Computed values

scalar-relativistic PBE0 predicts that the K + Re system (two neutral atoms in free space) (lowest potential curve found, separated-atom asymptote set to zero) (remark: not checked against measurements) has an interatomic potential at 0.7 Å of 617.0 eV, an interatomic potential at 0.8 Å of 370.7 eV and an interatomic potential at 0.9 Å of 227.7 eV.
scalar-relativistic CCSD(T) predicts that an isolated pair of neutral As and In atoms (lowest electronic state found, relative to the separate atoms) (remark: not checked against measurements) has an interatomic potential at 1.3 Å of 44.87 eV, an interatomic potential at 1.4 Å of 28.82 eV, an interatomic potential at 1.5 Å of 18.39 eV, an interatomic potential at 1.6 Å of 11.51 eV, an interatomic potential at 1.8 Å of 3.884 eV and an interatomic potential at 2 Å of 0.651 eV.
scalar-relativistic r2SCAN predicts that the Ru + Hg system (two neutral atoms in free space) (lowest potential curve found, separated-atom asymptote set to zero) (remark: not checked against measurements) has an interatomic potential at 0.4 Å of 7947.9 eV, an interatomic potential at 0.45 Å of 5532.3 eV, an interatomic potential at 0.5 Å of 3956.0 eV, an interatomic potential at 0.6 Å of 2175.9 eV, an interatomic potential at 0.7 Å of 1259.6 eV and an interatomic potential at 0.8 Å of 740.8 eV.
scalar-relativistic PBE0 predicts that the As + Pt system (two neutral atoms in free space) (lowest potential curve found, separated-atom asymptote set to zero) (remark: not checked against measurements; lacks spin-orbit coupling, which matters here) has an interatomic potential at 1.1 Å of 126.3 eV, an interatomic potential at 1.2 Å of 77.48 eV, an interatomic potential at 1.3 Å of 46.72 eV, an interatomic potential at 1.4 Å of 27.35 eV, an interatomic potential at 1.5 Å of 15.08 eV and an interatomic potential at 1.6 Å of 7.331 eV.
scalar-relativistic ωB97M-V predicts that the Zn + Sn system (two neutral atoms in free space) (lowest potential curve found, separated-atom asymptote set to zero) (remark: not checked against measurements) has an interatomic potential at 0.7 Å of 697.0 eV, an interatomic potential at 0.8 Å of 429.9 eV, an interatomic potential at 0.9 Å of 271.9 eV, an interatomic potential at 1 Å of 170.1 eV, an interatomic potential at 1.1 Å of 106.2 eV and an interatomic potential at 1.2 Å of 67.25 eV.
scalar-relativistic CCSD(T) gives an isolated pair of neutral Rh atoms (lowest electronic state found, relative to the separate atoms) (remark: not checked against measurements) an interatomic potential at 0.4 Å of 5562.0 eV, an interatomic potential at 0.45 Å of 3951.0 eV, an interatomic potential at 0.5 Å of 2904.5 eV, an interatomic potential at 0.6 Å of 1657.3 eV, an interatomic potential at 0.8 Å of 551.3 eV and an interatomic potential at 0.9 Å of 321.8 eV.
scalar-relativistic r2SCAN gives the Y + Cd system (two neutral atoms in free space) (lowest potential curve found, separated-atom asymptote set to zero) (remark: not checked against measurements) an interatomic potential at 1.3 Å of 62.20 eV, an interatomic potential at 1.4 Å of 42.59 eV, an interatomic potential at 1.5 Å of 29.51 eV, an interatomic potential at 1.6 Å of 20.58 eV, an interatomic potential at 1.8 Å of 10.09 eV and an interatomic potential at 2 Å of 4.892 eV.
scalar-relativistic ωB97M-V predicts that the Si + Sn system (two neutral atoms in free space) (lowest potential curve found, separated-atom asymptote set to zero) (remark: not checked against measurements) has an interatomic potential at 0.7 Å of 473.0 eV, an interatomic potential at 0.8 Å of 287.2 eV, an interatomic potential at 0.9 Å of 175.8 eV, an interatomic potential at 1 Å of 110.4 eV, an interatomic potential at 1.1 Å of 71.20 eV and an interatomic potential at 1.2 Å of 46.82 eV.
scalar-relativistic ωB97M-V gives the P + Rh system (two neutral atoms in free space) (lowest potential curve found, separated-atom asymptote set to zero) (remark: not checked against measurements) an interatomic potential at 0.5 Å of 1246.5 eV, an interatomic potential at 0.6 Å of 712.4 eV, an interatomic potential at 0.7 Å of 432.5 eV, an interatomic potential at 0.8 Å of 268.9 eV, an interatomic potential at 0.9 Å of 163.8 eV and an interatomic potential at 1 Å of 97.98 eV.
scalar-relativistic ωB97M-V gives the Te + Ba system (two neutral atoms in free space) (lowest potential curve found, separated-atom asymptote set to zero) (remark: not checked against measurements) an interatomic potential at 0.35 Å of 10309.1 eV, an interatomic potential at 0.4 Å of 7188.3 eV, an interatomic potential at 0.45 Å of 5150.1 eV, an interatomic potential at 0.5 Å of 3778.1 eV, an interatomic potential at 0.6 Å of 2084.5 eV and an interatomic potential at 0.7 Å of 1256.2 eV.
scalar-relativistic Hartree-Fock gives the Li + Be system (two neutral atoms in free space) (lowest potential curve found, separated-atom asymptote set to zero) (remark: not checked against measurements) an interatomic potential at 0.05 Å of 2668.5 eV, an interatomic potential at 0.07 Å of 1735.0 eV, an interatomic potential at 0.1 Å of 1071.0 eV, an interatomic potential at 0.125 Å of 781.1 eV, an interatomic potential at 0.15 Å of 598.1 eV and an interatomic potential at 0.2 Å of 384.3 eV.
scalar-relativistic LDA gives the B + C system (two neutral atoms in free space) (lowest potential curve found, separated-atom asymptote set to zero) (remark: not checked against measurements) an interatomic potential at 0.05 Å of 6367.7 eV, an interatomic potential at 0.07 Å of 4096.8 eV, an interatomic potential at 0.1 Å of 2487.4 eV, an interatomic potential at 0.125 Å of 1778.8 eV, an interatomic potential at 0.15 Å of 1325.8 eV and an interatomic potential at 0.2 Å of 791.1 eV.
scalar-relativistic LDA predicts that the N + Ar system (two neutral atoms in free space) (lowest potential curve found, separated-atom asymptote set to zero) (remark: not checked against measurements) has an interatomic potential at 0.35 Å of 854.5 eV, an interatomic potential at 0.4 Å of 614.4 eV, an interatomic potential at 0.45 Å of 458.4 eV, an interatomic potential at 0.5 Å of 352.6 eV, an interatomic potential at 0.6 Å of 216.3 eV and an interatomic potential at 0.7 Å of 126.8 eV.
scalar-relativistic MP2 gives the Ca + Ba system (two neutral atoms in free space) (lowest potential curve found, separated-atom asymptote set to zero) (remark: not checked against measurements; less sure, as one determinant describes the pair poorly) an interatomic potential at 2.4 Å of 3.539 eV, an interatomic potential at 2.6 Å of 2.633 eV, an interatomic potential at 2.8 Å of 2.110 eV, an interatomic potential at 3 Å of 1.668 eV and an interatomic potential at 3.25 Å of 1.022 eV.
scalar-relativistic ωB97M-V gives the Mg + Zr system (two neutral atoms in free space) (lowest potential curve found, separated-atom asymptote set to zero) (remark: not checked against measurements) an interatomic potential at 1.8 Å of 5.839 eV, an interatomic potential at 2 Å of 3.190 eV, an interatomic potential at 2.2 Å of 1.619 eV, an interatomic potential at 2.4 Å of 0.721 eV and an interatomic potential at 2.6 Å of 0.245 eV.
scalar-relativistic LDA predicts that the N + O system (two neutral atoms in free space) (lowest potential curve found, separated-atom asymptote set to zero) (remark: not checked against measurements) has an interatomic potential at 0.25 Å of 861.8 eV, an interatomic potential at 0.3 Å of 596.1 eV, an interatomic potential at 0.35 Å of 424.2 eV, an interatomic potential at 0.4 Å of 299.9 eV, an interatomic potential at 0.45 Å of 209.6 eV and an interatomic potential at 0.5 Å of 144.8 eV.